DFT results

## gallium- and fluorine-doped tetragonal Hf₀.₅Zr₀.₅O₂ (space group P42/nmc) with Ga on 6.25% of the cation sites and F on 3.12% of the anion sites, stress-free, one quasi-random Hf15Zr15Ga2O62F2 cell
r2SCAN+rVV10 results
volume per cation site: 33.35 Å³

## neutral Li atom interacting with a neutral Lu atom in vacuum, lowest electronic state found, relative to the separate atoms
scalar-relativistic MP2 results
remark: not checked against measurements
interaction energy (0.4 Å apart): 669.4 eV
interaction energy (0.45 Å apart): 479.4 eV
interaction energy (0.5 Å apart): 349.5 eV
interaction energy (0.6 Å apart): 196.4 eV
interaction energy (0.7 Å apart): 118.6 eV
interaction energy (0.8 Å apart): 75.41 eV